With r2SCAN, we obtain for Y3Pd2PtIn3 [P-62m, hexagonal] an electronic DOS at the Fermi energy of 0.90 per eV per atom.